Computed values

| compound | symmetry | theory | result |
|---|---|---|---|
| F8KReTl2 | P2/m | r²SCAN | density-of-states mass of conduction electrons 14 m0; CB effective density of states at 300 K 1.4e+21 cm^-3; energy distance to the next-lowest conduction band with the same spin orientation 0.83 eV; density-of-states mass m_d* for holes 21 m0; effective valence band density of states (300 K) 2.4e+21 cm^-3; energy offset ΔE to the next same-spin valence band 0.14 eV |
| Ba5Bi2Si | Pnma | r2SCAN+rVV10 | density-of-states mass of conduction electrons 1.5 m0; CB effective density of states at 300 K 4.7e+19 cm^-3; energy separation to the next conduction band 0.00 eV; m_h 1.2 m0; density-of-states mass m_d* for holes 2.1 m0; effective valence band density of states (300 K) 7.9e+19 cm^-3 |
| F4PuRb | Pnma | r²SCAN | density-of-states mass of conduction electrons 45 m0; CB effective density of states at 300 K 7.5e+21 cm^-3; energy distance to the next-lowest conduction band with the same spin orientation 0.00 eV; density-of-states mass m_d* for holes 36 m0; effective valence band density of states (300 K) 5.4e+21 cm^-3; energy offset ΔE to the next same-spin valence band 0.00 eV |
| Rb2KAl3F12 | R-3m | r²SCAN | density-of-states mass of conduction electrons 0.54 m0; CB effective density of states at 300 K 9.9e+18 cm^-3; energy separation to the next conduction band 2.52 eV; m_h 18 m0; density-of-states mass m_d* for holes 35 m0; effective valence band density of states (300 K) 5.1e+21 cm^-3 |
| Li5Nb6O18 | P1 | r²SCAN | density-of-states mass of conduction electrons 8.5 m0; CB effective density of states at 300 K 6.2e+20 cm^-3; energy distance to the next-lowest conduction band with the same spin orientation 0.03 eV; exchange splitting between the conduction band minima of the two spin channels 2.59 eV; m_h 22 m0; density-of-states mass m_d* for holes 11 m0 |
| F5HfNaORb2 | I4mm | r²SCAN | density-of-states mass of conduction electrons 0.51 m0; CB effective density of states at 300 K 9.2e+18 cm^-3; energy separation to the next conduction band 0.40 eV; m_h 5.1 m0; density-of-states mass m_d* for holes 9.7 m0; effective valence band density of states (300 K) 7.5e+20 cm^-3 |
| elpasolite AmCl6Cs2Na | - | r2SCAN+rVV10 | density-of-states mass of conduction electrons 3.7 m0; CB effective density of states at 300 K 1.8e+20 cm^-3; energy distance to the next-lowest conduction band with the same spin orientation 3.52 eV; exchange splitting between the conduction band minima of the two spin channels 2.57 eV; m_h 13 m0; density-of-states mass m_d* for holes 12 m0 |
| Cs3TbTe6Tm2 | C2/m | r2SCAN+rVV10 | density-of-states mass of conduction electrons 1.2 m0; CB effective density of states at 300 K 3.1e+19 cm^-3; energy separation to the next conduction band 0.29 eV; m_h 0.52 m0; density-of-states mass m_d* for holes 1.1 m0; effective valence band density of states (300 K) 2.8e+19 cm^-3 |
| C3H9ClN2O2 | P21 | r2SCAN+rVV10 | density-of-states mass of conduction electrons 9.3 m0; CB effective density of states at 300 K 7.1e+20 cm^-3; energy separation to the next conduction band 0.00 eV; m_h 16 m0; density-of-states mass m_d* for holes 22 m0; effective valence band density of states (300 K) 2.7e+21 cm^-3 |
| Br2Ca6HN3 | P-3m1 | r²SCAN | density-of-states mass of conduction electrons 2.3 m0; CB effective density of states at 300 K 8.9e+19 cm^-3; energy separation to the next conduction band 0.16 eV; m_h 6.6 m0; density-of-states mass m_d* for holes 22 m0; effective valence band density of states (300 K) 2.7e+21 cm^-3 |
| Gd3Ga5O12 garnet | - | r²SCAN | density-of-states mass of conduction electrons 0.34 m0; CB effective density of states at 300 K 5e+18 cm^-3; energy distance to the next-lowest conduction band with the same spin orientation 0.86 eV; m_h 13 m0; density-of-states mass m_d* for holes 14 m0; effective valence band density of states (300 K) 1.3e+21 cm^-3 |
| C3H10CuO8 | P-1 | r2SCAN+rVV10 | density-of-states mass of conduction electrons 14 m0; CB effective density of states at 300 K 1.3e+21 cm^-3; energy distance to the next-lowest conduction band with the same spin orientation 0.39 eV; exchange splitting between the conduction band minima of the two spin channels 2.96 eV; m_h 19 m0; density-of-states mass m_d* for holes 7.5 m0 |
| Br6GdNa3 | P21/c | r2SCAN+rVV10 | density-of-states mass of conduction electrons 31 m0; CB effective density of states at 300 K 4.3e+21 cm^-3; energy distance to the next-lowest conduction band with the same spin orientation 0.00 eV; exchange splitting between the conduction band minima of the two spin channels 1.07 eV; m_h 1.9 m0; density-of-states mass m_d* for holes 1.5 m0 |
| CoMg14MnO16 | P4/mmm | r2SCAN+U | density-of-states mass of conduction electrons 21 m0; CB effective density of states at 300 K 2.3e+21 cm^-3; energy distance to the next-lowest conduction band with the same spin orientation 0.95 eV; m_h 3.0 m0; density-of-states mass m_d* for holes 5.4 m0; effective valence band density of states (300 K) 3.1e+20 cm^-3 |
| Ca2Mg(PO4)2·2H2O | P-1 | r²SCAN | density-of-states mass of conduction electrons 0.49 m0; CB effective density of states at 300 K 8.7e+18 cm^-3; energy separation to the next conduction band 0.98 eV; m_h 3.8 m0; density-of-states mass m_d* for holes 3.7 m0; effective valence band density of states (300 K) 1.8e+20 cm^-3 |
| Cl9K3Ti2 | Cmc21 | r2SCAN+U+rVV10 | density-of-states mass of conduction electrons 6.2 m0; CB effective density of states at 300 K 3.9e+20 cm^-3; energy distance to the next-lowest conduction band with the same spin orientation 0.08 eV; m_h 7.8 m0; density-of-states mass m_d* for holes 4.9 m0; effective valence band density of states (300 K) 2.7e+20 cm^-3 |
| germanium(IV) sulfate | C2/m | r2SCAN+rVV10 | density-of-states mass of conduction electrons 0.94 m0; CB effective density of states at 300 K 2.3e+19 cm^-3; energy separation to the next conduction band 3.79 eV; m_h 7.2 m0; density-of-states mass m_d* for holes 10 m0; effective valence band density of states (300 K) 8.1e+20 cm^-3 |
| K2PbMnCl6 | C2/m | r2SCAN+U+rVV10 | density-of-states mass of conduction electrons 2.8 m0; CB effective density of states at 300 K 1.2e+20 cm^-3; energy distance to the next-lowest conduction band with the same spin orientation 0.17 eV; m_h 2.4 m0; density-of-states mass m_d* for holes 3.6 m0; effective valence band density of states (300 K) 1.7e+20 cm^-3 |
| Br2Cl4HfTl2 | C2/m | r2SCAN+rVV10 | density-of-states mass of conduction electrons 3.7 m0; CB effective density of states at 300 K 1.8e+20 cm^-3; energy separation to the next conduction band 0.00 eV; m_h 1.6 m0; density-of-states mass m_d* for holes 3.5 m0; effective valence band density of states (300 K) 1.7e+20 cm^-3 |
| Cl4Cs2I2W | I4/mmm | r2SCAN+U+rVV10 | density-of-states mass of conduction electrons 4.9 m0; CB effective density of states at 300 K 2.7e+20 cm^-3; energy distance to the next-lowest conduction band with the same spin orientation 0.94 eV; m_h 2.9 m0; density-of-states mass m_d* for holes 3.7 m0; effective valence band density of states (300 K) 1.8e+20 cm^-3 |
| CsH | Cmcm | r2SCAN+rVV10 | density-of-states mass of conduction electrons 0.71 m0; CB effective density of states at 300 K 1.5e+19 cm^-3; energy separation to the next conduction band 0.67 eV; m_h 0.91 m0; density-of-states mass m_d* for holes 1.7 m0; effective valence band density of states (300 K) 5.6e+19 cm^-3 |
| AgF5Pu | C2/c | r²SCAN | density-of-states mass of conduction electrons 13 m0; CB effective density of states at 300 K 1.1e+21 cm^-3; energy distance to the next-lowest conduction band with the same spin orientation 0.00 eV; exchange splitting between the conduction band minima of the two spin channels 1.07 eV; m_h 10 m0; density-of-states mass m_d* for holes 5.9 m0 |
| CsGeRbS2Te | C2/m | r2SCAN+rVV10 | density-of-states mass of conduction electrons 1.7 m0; CB effective density of states at 300 K 5.6e+19 cm^-3; energy separation to the next conduction band 0.62 eV; m_h 1.3 m0; density-of-states mass m_d* for holes 1.7 m0; effective valence band density of states (300 K) 5.4e+19 cm^-3 |
| AsBrHg3O4 | P213 | r²SCAN | density-of-states mass of conduction electrons 3.5 m0; CB effective density of states at 300 K 1.7e+20 cm^-3; energy separation to the next conduction band 0.05 eV; m_h 4.5 m0; density-of-states mass m_d* for holes 11 m0; effective valence band density of states (300 K) 8.9e+20 cm^-3 |
| orthorhombic lanthanum titanium trioxide | Pnma | r2SCAN+U | density-of-states mass of conduction electrons 1.8 m0; CB effective density of states at 300 K 6.1e+19 cm^-3; energy distance to the next-lowest conduction band with the same spin orientation 0.28 eV; m_h 7.3 m0; density-of-states mass m_d* for holes 9.7 m0; effective valence band density of states (300 K) 7.6e+20 cm^-3 |
| O7Ra3Ti2 | I4/mmm | r²SCAN | density-of-states mass of conduction electrons 1.8 m0; CB effective density of states at 300 K 6.2e+19 cm^-3; energy separation to the next conduction band 0.03 eV; m_h 2.4 m0; density-of-states mass m_d* for holes 7.5 m0; effective valence band density of states (300 K) 5.1e+20 cm^-3 |
| S2ScTl | P63/mmc | r²SCAN | density-of-states mass of conduction electrons 4.2 m0; CB effective density of states at 300 K 2.2e+20 cm^-3; energy separation to the next conduction band 0.00 eV; m_h 0.37 m0; density-of-states mass m_d* for holes 0.48 m0; effective valence band density of states (300 K) 8.4e+18 cm^-3 |
| vacancy-ordered double perovskite Br6H8N2Te | - | r2SCAN+rVV10 | density-of-states mass of conduction electrons 0.94 m0; CB effective density of states at 300 K 2.3e+19 cm^-3; energy separation to the next conduction band 1.26 eV; m_h 1.5 m0; density-of-states mass m_d* for holes 7.3 m0; effective valence band density of states (300 K) 4.9e+20 cm^-3 |
| CuSbSrTe3 | P21/m | r2SCAN+rVV10 | density-of-states mass of conduction electrons 0.37 m0; CB effective density of states at 300 K 5.7e+18 cm^-3; energy separation to the next conduction band 0.21 eV; m_h 0.82 m0; density-of-states mass m_d* for holes 3.6 m0; effective valence band density of states (300 K) 1.7e+20 cm^-3 |
| Be2La2O7Si | P-421m | r²SCAN | density-of-states mass of conduction electrons 11 m0; CB effective density of states at 300 K 9.5e+20 cm^-3; energy separation to the next conduction band 0.00 eV; m_h 2.8 m0; density-of-states mass m_d* for holes 2.6 m0; effective valence band density of states (300 K) 1e+20 cm^-3 |
| ReTe2Cl12 | P-1 | r2SCAN+rVV10 | density-of-states mass of conduction electrons 5.3 m0; CB effective density of states at 300 K 3.1e+20 cm^-3; energy distance to the next-lowest conduction band with the same spin orientation 0.05 eV; m_h 6.7 m0; density-of-states mass m_d* for holes 6.7 m0; effective valence band density of states (300 K) 4.3e+20 cm^-3 |
| Br6Fr2LaNa | Fm-3m | r2SCAN+rVV10 | density-of-states mass of conduction electrons 24 m0; CB effective density of states at 300 K 3e+21 cm^-3; energy separation to the next conduction band 0.06 eV; m_h 2.0 m0; density-of-states mass m_d* for holes 7.8 m0; effective valence band density of states (300 K) 5.4e+20 cm^-3 |